Computed values

crystal, system, functional, remark, result
interstitial B at the (211) twin boundary in C11b MoSi2, one solute atom per 0.85 nm², RPBE, not checked against measurements, "effect of solute on work of separation, per solute atom, Rice-Wang (positive = cohesion-enhancing, negative = embrittling), without solute rearrangement to other surface sites -0.23 eV"
H dopant at the coincident-lattice interphase boundary between Ir(111) and body-centred cubic Ta(110), "one solute per 0.77 nm² of interface, lattice-matched at 6:5 surface cells with a 19.5° twist, mismatch strain of 0.8% and -1.3% taken up by Ta", r²SCAN, "this method missed its lab check; an idealized interface, with no sites tried inside the Ta; the conductor would break within itself first", "solute-induced change in the work of separation per solute atom in the Rice-Wang model, solute on the Ir side after fracture (negative = embrittling) -0.27 eV; areal change in interface separation energy caused by the solute, solute left on the Ir surface -0.06 J/m2"
interstitial O at the coincidence interface of tetragonal MoSi2(110) with β-Si3N4(0001), "area per solute 0.53 nm², supercell with 3:1 surface cells, rotation angle 29.9°, in-plane strains in Si3N4 of 3.1% and 2.8%", GGA-PBEsol, "the same calculation in r2SCAN missed its lab check; an idealized interface, with no sites tried inside the Si3N4; the fracture surfaces are metastable; includes a transfer of charge that parted faces wouldn't have", "Rice-Wang change in work of separation per solute atom, solute on the Si3N4 fracture surface (negative if embrittling) 2.01 eV"
O impurity at the Σ7 (21-30)[0001] symmetric tilt grain boundary in hexagonal close-packed Ru, area per solute atom of 0.61 nm², RPBE, only its sign in r2SCAN was checked against measurements; the host has moments that may be an artifact, "effect of solute on work of separation, per solute atom, Rice-Wang (positive = cohesion-enhancing, negative = embrittling), without solute rearrangement to other surface sites -2.22 eV"
Ag at the Σ17 (530)[001] symmetric tilt grain boundary in bcc Mo, one solute atom per 0.87 nm², r²SCAN, only its sign was checked against measurements, "Rice-Wang change in cleavage work per impurity atom (negative when embrittling), impurity at its minimum-energy site on either cleaved surface -1.72 eV; change in work of separation per area, solute in the most favourable surface site on either side of the fracture -0.32 J/m2"
S substituting for Al at the coincidence interface of Al3Sc(111) with O-terminated α-quartz SiO2(0001), "one solute atom per 0.87 nm², matched at 3:4 surface cells, rotated by 30°, SiO2 strained by 1.7% and 1.7%", RPBE, "the same calculation in r2SCAN missed its lab check; an idealized interface, with no sites tried inside the SiO2; the partner has distorted; a lower structure may exist; the conductor would break within itself first; the fracture surfaces are metastable; the bare oxygen-rich face may have a lower form", "Rice-Wang change in work of separation per solute atom, solute on the Al3Sc fracture surface (negative if embrittling) -0.15 eV"
NiSi2(111)/3C-SiC(111) coincidence interface (Si/Si termination) containing interstitial O, "area per solute 1.13 nm², supercell with 9:13 surface cells, rotation angle 13.9°, in-plane strains in SiC of 2.9% and 2.9%", r²SCAN, "this method missed its lab check; an idealized interface, with no sites tried inside the SiC; the conductor would break within itself first", "Rice-Wang change in work of separation per solute atom, solute on the NiSi2 fracture surface (negative if embrittling) 0.88 eV; ΔW_sep (solute on the NiSi2 fracture surface) 0.12 J/m2"
Co at the coincidence interface of Cu(111) with O-terminated α-quartz SiO2(0001), "one solute atom per 0.66 nm², matched at 4:1 surface cells, rotated by 0°, SiO2 strained by 2.8% and 2.8%", r²SCAN, "this method missed its lab check; an idealized interface, with no sites tried inside the SiO2; the conductor would break within itself first; the bare oxygen-rich face may have a lower form", "solute-induced change in the work of separation per solute atom in the Rice-Wang model, solute on the Cu side after fracture (negative = embrittling) 0.22 eV; areal change in interface separation energy caused by the solute, solute left on the Cu surface 0.05 J/m2"
Ru substitution for Al at the (112)[1-10] symmetric tilt GB in CuAl2 (θ phase), area per solute atom of 0.83 nm², GGA-PBEsol, "not checked against measurements; a lower, rearranged form isn't counted; the fracture surfaces are metastable", "Rice-Wang change in cleavage work per impurity atom (negative when embrittling), impurity at its minimum-energy site on either cleaved surface 0.12 eV"
Mn at the coincidence-site interface joining Cu(001) to TiN(001), "area per solute 0.83 nm², supercell with 13:9 surface cells, rotation angle 33.7°, in-plane strains in TiN of 1.5% and 1.5%", GGA-PBEsol, "the same calculation in r2SCAN missed its lab check; an idealized interface, with no sites tried inside the TiN", "solute-induced change in the work of separation per solute atom in the Rice-Wang model, solute on the Cu side after fracture (negative = embrittling) 0.61 eV"
P_Si at the Σ11 (113)[1-10] symmetric tilt grain boundary in CaF2-type CoSi2, area per solute atom of 0.94 nm², r²SCAN, not checked against measurements; the host has moments that may be an artifact; the fracture surfaces are metastable, "Rice-Wang change in cleavage work per impurity atom (negative when embrittling), impurity at its minimum-energy site on either cleaved surface -0.66 eV; change in work of separation per area, solute in the most favourable surface site on either side of the fracture -0.11 J/m2; FS segregation energy of the solute from a substitutional site in bulk CoSi2, minimum-energy site on either fracture surface (negative = bound) -0.91 eV"
Cl at the Σ5 (001) twist grain boundary in fcc Cu, one solute atom per 0.64 nm², RPBE, only its sign in r2SCAN was checked against measurements, "effect of solute on work of separation, per solute atom, Rice-Wang (positive = cohesion-enhancing, negative = embrittling), without solute rearrangement to other surface sites -2.54 eV"
Pt at the coincidence interface of Cu(111) with β-Si3N4(0001), "one solute atom per 0.50 nm², matched at 9:1 surface cells, rotated by 0°, Si3N4 strained by -0.3% and -0.3%", GGA-PBEsol, "the same calculation in r2SCAN missed its lab check; an idealized interface, with no sites tried inside the Si3N4; the conductor would break within itself first; the fracture surfaces are metastable; includes a transfer of charge that parted faces wouldn't have", "Rice-Wang change in work of separation per solute atom, solute on the Si3N4 fracture surface (negative if embrittling) 0.97 eV"
S substituting for Si at the coincidence interface of Si-terminated CoSi2(111) with Ru(0001), "one solute atom per 0.86 nm², matched at 7:13 surface cells, rotated by 5.2°, Ru strained by 2% and 2%", RPBE, "the same calculation in r2SCAN missed its lab check; an idealized interface, with no sites tried inside the Ru; the conductor would break within itself first", "solute-induced change in the work of separation per solute atom in the Rice-Wang model, solute on the Ru side after fracture (negative = embrittling) -2.00 eV"
cobalt atom replacing aluminum at the Σ3 [1-10](112) symmetric tilt grain boundary in RuAl of CsCl type, area per solute atom of 0.87 nm², GGA-PBEsol, not checked against measurements, "Rice-Wang change in cleavage work per impurity atom (negative when embrittling), impurity at its minimum-energy site on either cleaved surface 0.38 eV"
C-doped Σ7 (321)[-111] symmetric tilt grain boundary in fcc Ir, area per solute atom of 0.83 nm², GGA-PBEsol, only its sign in r2SCAN was checked against measurements, "Rice-Wang change in cleavage work per impurity atom (negative when embrittling), impurity at its minimum-energy site on either cleaved surface -1.13 eV"